Calculated properties

compound & space group & theory & result & expt. \\
\hline
monoclinic NaTlNpS$_{3}$ & P2$_{1}$/m & r2SCAN+rVV10 shifted to the HSE06 gap & theoretical absorption onset relative to the band gap 0.36 eV; threshold energy for direct absorption of 10 per micrometer 2.39 eV; optical absorption coefficient for vertical transitions at a wavelength of 589 nm 1.8 per μm; ideal PCE at 0.5 μm absorber thickness (direct transitions only) 18.8 % & - \\
orthorhombic Na$_{3}$SF & Pnma & hybrid DFT (HSE06) & theoretical bandgap 3.65 eV & - \\
monoclinic La$_{2}$PdAg & P2$_{1}$/m & DFT (r2SCAN) & 5d-projected electron count per La site in the occupied bands 2.1; mean energy of the filled lanthanum 5d states measured from the Fermi level -1.84 eV; 4f-projected electron count per La site in the occupied bands 0.1; mean energy of the filled lanthanum 4f states measured from the Fermi level -1.94 eV; 4d-projected electron count per Pd site in the occupied bands 9.2; mean energy of the filled palladium 4d states measured from the Fermi level -3.42 eV & - \\
K5Se3 & I4/m & r2SCAN+rVV10 & mean atomic volume 30.7 Å3/atom & - \\
monoclinic Pb$_{3}$(PO$_{4}$)$_{2}$ & C2/c & r2SCAN+rVV10 shifted to the HSE06 gap & refractive index extrapolated to infinite wavelength 2.02; ε$_{∞}$ 4.09; index of refraction n for 589 nm light 2.07; long-wavelength Δn 0.031; birefringence value (Δn) at λ = 589 nm 0.036; V-number 33 & refractive index 1.97 \\
tetragonal Ca$_{2}$Pt$_{4}$AlSi$_{3}$ & P-4m2 & DFT (r2SCAN) & Drude plasma energy ħΩ_p 4.55 eV; r.m.s. Fermi speed 5.29 ×10⁵ m/s; bulk resistivity × electron mean free path 13.0 ×10⁻¹⁶ Ω m²; smallest principal plasma frequency 2.67 eV; maximum plasma frequency 5.24 eV; product of bulk resistivity and mean free path (ρ$_{0λ}$) along the optimal axis 9.72 ×10⁻¹⁶ Ω m² & - \\
tetragonal Mg$_{2}$Pd$_{5}$P$_{2}$ & P4/mmm & DFT (r2SCAN) & theoretical bandgap 0.00 eV & - \\
monoclinic Y$_{2}$O$_{3}$ & P2$_{1}$/m & DFT (r2SCAN) & electron band mass 1.00 m_e & - \\
trigonal ScThI$_{6}$ & P-31m & r2SCAN+rVV10 & band center ε_5p − E$_{VBM}$ of occupied I states -3.16 eV & - \\
orthorhombic YNi$_{6}$Sn$_{6}$ & Immm & DFT (r2SCAN) & theoretical bandgap 0.00 eV & - \\
orthorhombic BaCaZnO$_{3}$ & Cmcm & r2SCAN shifted to the HSE06 gap & refractive index extrapolated to infinite wavelength 1.89; ε$_{∞}$ 3.58; index of refraction n for 589 nm light 1.93; long-wavelength Δn 0.046; birefringence value (Δn) at λ = 589 nm 0.049; V-number 33 & - \\
orthorhombic Na$_{5}$AsS$_{4}$Cl$_{2}$ & Amm2 & hybrid DFT (HSE06) & theoretical bandgap 3.22 eV & - \\